Computed values

gas-phase ion-pair formation e⁻ + LaCl2(NHMe) → LaCl(NHMe)⁺ + Cl⁻ + e⁻; B2GP-PLYP-D3(BJ)//ωB97X-D3(BJ) (remark: not checked against measurements); thermochemical threshold at 0 K: 7.14 eV
gas-phase dissociative electron attachment e⁻ + ZrCp(NMe2)2 → ZrCp(NMe2)⁻ + NMe2; PBE0-D3(BJ)//ωB97X-D3(BJ) (remark: not checked against measurements; a ground state's spin is unsure); thermochemical threshold at 0 K: 3.32 eV
e + GeH3Br → H + GeH2Br+ + 2e (dissociative ionization, gas phase); r2SCAN-D4//ωB97X-D3(BJ) (remark: not checked against measurements); thermochemical threshold at 0 K: 11.33 eV
the gas-phase dissociative ionization e⁻ + Al(vinyl)Cl2 → Al(vinyl)Cl + Cl⁺ + 2 e⁻; PBE0-D3(BJ)//ωB97X-D3(BJ) (remark: not checked against measurements); thermochemical threshold at 0 K: 17.96 eV
dissociative electron attachment to gas-phase RhHF2 yielding F⁻ and RhHF; PBE0-D3(BJ)//ωB97X-D3(BJ) (remark: not checked against measurements); thermochemical threshold at 0 K: 0.70 eV
the gas-phase dissociative ionization e⁻ + Mo(cod)(CO)4 → Mo(cod)(CO)3 + CO⁺ + 2 e⁻, cod: 1,5-cyclooctadiene; PBE0-D3(BJ)//ωB97X-D3(BJ) (remark: not checked against measurements); thermochemical threshold at 0 K: 15.61 eV
the gas-phase dissociative electron attachment e⁻ + EtPO3H2 → CH3CH2P(O)OH + OH⁻, parent molecule: ethylphosphonic acid; ωB97M-V//ωB97X-D3(BJ) (remark: not checked against measurements); thermochemical threshold at 0 K: 3.42 eV
the gas-phase dissociative electron attachment e⁻ + SnMeCl2 → SnMeCl + Cl⁻; PBE0-D3(BJ)//ωB97X-D3(BJ) (remark: not checked against measurements); thermochemical threshold at 0 K: -0.93 eV
gas-phase dissociative ionization e⁻ + Hhfac → CF3CCHC(O)CF3⁺ (rearranged) + OH + 2 e⁻, parent molecule: hexafluoroacetylacetone (enol); B2GP-PLYP-D3(BJ)//ωB97X-D3(BJ) (remark: this method's mean absolute error is over its lab check's limit); thermochemical threshold at 0 K: 13.56 eV
gas-phase ion-pair formation e⁻ + SiH3Me → SiH3⁺ + CH3⁻ + e⁻; r2SCAN-D4//ωB97X-D3(BJ) (remark: not checked against measurements); thermochemical threshold at 0 K: 11.92 eV
reaction Zn(GeH3)Cl(g) + e⁻ → ZnCl(g) + GeH3⁺(g) + 2e⁻; B2GP-PLYP-D3(BJ)//ωB97X-D3(BJ) (remark: not checked against measurements); thermochemical threshold at 0 K: 10.88 eV
neutral loss of SiH3 on electron ionization of gaseous Si2H5Cl (products: SiH2Cl⁺ + SiH3 + 2 e⁻), parent molecule: chlorodisilane; PBE0-D3(BJ)//ωB97X-D3(BJ) (remark: not checked against measurements); thermochemical threshold at 0 K: 11.12 eV